DFT results

## tetragonal InNi$_5$P (No. 123)
linear response in PBEsol results
electron-phonon mass enhancement parameter λ: 0.09

## rhombohedral BiPbTe$_3$ (No. 160)
r2SCAN with spin-orbit coupling results
Fermi-surface-averaged spin splitting in r²SCAN: 61 meV

## MgZrN2 (R-3m)
r²SCAN results
highest hole effective mass in any crystal direction: 1.13 mₑ
valence-band DOS effective mass: 2.92 mₑ
splitting between the top two valence bands at the VBM: 0.00 eV
smallest energy separation to the next band among states near the valence band maximum: 0.00 eV

## monoclinic AuAsI$_4$ (No. 5)
r²SCAN results
E$_f$: -0.12 eV/atom

## β-SnS (Cmcm)
HSE06, on the structure from r2SCAN+rVV10, of the electrons alone, at long wavelengths results
HSE06 refractive index: 3.922
Δn (HSE06): 0.901
experiment: SnS (orthorhombic): refractive index 3.6 (single crystal, infrared, extrapolated to zero wavelength, excluding lattice and free-carrier parts, infrared reflection)

## rhombohedral Ti$_3$B$_2$C$_2$ (No. 166)
GGA-PBEsol results
phonon-limited electrical resistivity at 300 K in the lowest-resistivity direction: 7.65 micro-ohm cm
electrical resistivity anisotropy ratio (max/min): 1.07
phonon-limited electrical resistivity at 77 K from the Ziman formula: 0.22 micro-ohm cm
temperature coefficient of the phonon-limited resistivity at 300 K: 0.57 % per K
τ$_{Drude}$(300 K): 46.9 fs
PBEsol plasma energy: 3.62 eV

## rhombohedral ZrInRbBr$_6$ (No. 146)
r2SCAN+rVV10 with independent particles and HSE06's gap results
ε$_∞$ (IPA): 4.28
Abbe number: 12.0
variation of the optical absorption onset with polarisation: 0.01 eV
theoretical maximum solar cell efficiency for a film 500 nm thick: 1.6 %
abs. coeff. (589 nm): 0.00 per μm

## cubic PdMgH (No. 198)
r²SCAN results
E$_f$: -0.45 eV/atom

## monoclinic In$_5$TlS$_8$ (No. 8)
HSE results
theoretical energy band gap: 2.56 eV

## SrCu2Be3 (P6/mmm)
r²SCAN results
mean atomic volume: 14.2 Å³/atom

## orthorhombic InTl$_2$I$_3$ (No. 65)
r2SCAN+rVV10 results
mean atomic volume: 39.4 Å³/atom

## monoclinic Li$_3$KSe$_2$ (No. 12)
r2SCAN+rVV10 results
mean atomic volume: 21.9 Å³/atom